DFT results

formula	method	remark	result
Pt$_3$Ag on top of amorphous SiO$_2$	r2SCAN	a learned potential made the glass	effective work function 4.42 eV; work function Φ of the detached electrode 4.37 eV; unrelaxed W$_{ad}$ 0.362 J/m²
InZr on top of amorphous Al$_2$O$_3$	r2SCAN	a learned potential made the glass; this method failed a lab check: effective work function on HfO₂	effective work function 3.73 eV
Sn$_3$Ba on top of amorphous HfO$_2$	r2SCAN	a learned potential made the glass; this method failed a lab check: effective work function on HfO₂	effective work function 3.44 eV
Sb on amorphous HfO2	r2SCAN	a learned potential made the glass; this method failed a lab check: effective work function on HfO₂	effective work function 4.48 eV
Pt$_3$Sb on top of amorphous ZrO$_2$	r2SCAN	a learned potential made the glass; this method failed a lab check: effective work function on HfO₂	effective work function 4.76 eV
Ag$_3$Ru on top of amorphous Al$_2$O$_3$	r2SCAN	a learned potential made the glass; this method failed a lab check: effective work function on HfO₂	effective work function 4.20 eV
NiSi$_3$ on top of amorphous Al$_2$O$_3$	r2SCAN	a learned potential made the glass; this method failed a lab check: effective work function on HfO₂	effective work function 4.02 eV
SbTi on amorphous ZrO2	r2SCAN	a learned potential made the glass; this method failed a lab check: effective work function on HfO₂	effective work function 3.89 eV
ReW on amorphous HfO2	r2SCAN	a learned potential made the glass; this method failed a lab check: effective work function on HfO₂	effective work function 3.91 eV
Ni on top of amorphous Al$_2$O$_3$	r2SCAN	a learned potential made the glass; this method failed a lab check: effective work function on HfO₂	effective work function 4.54 eV
Zr$_3$Sn on top of amorphous ZrO$_2$	r2SCAN	a learned potential made the glass; this method failed a lab check: effective work function on HfO₂	effective work function 3.63 eV
Ru3Be on amorphous SiO2	r2SCAN	a learned potential made the glass	effective work function 4.38 eV; work function Φ of the detached electrode 4.58 eV; unrelaxed W$_{ad}$ 1.38 J/m²
Zn$_3$Co on top of amorphous HfO$_2$	r2SCAN	a learned potential made the glass; this method failed a lab check: effective work function on HfO₂	effective work function 3.82 eV
TaZr on top of amorphous Al$_2$O$_3$	r2SCAN	a learned potential made the glass; this method failed a lab check: effective work function on HfO₂	effective work function 3.70 eV
Co on top of amorphous HfSiO$_4$	r2SCAN	a learned potential made the glass; this method failed a lab check: effective work function on HfO₂	effective work function 4.47 eV
Ti$_3$Be on top of amorphous SiO$_2$	r2SCAN	a learned potential made the glass	effective work function 3.66 eV; work function Φ of the detached electrode 3.46 eV; unrelaxed W$_{ad}$ 3.31 J/m²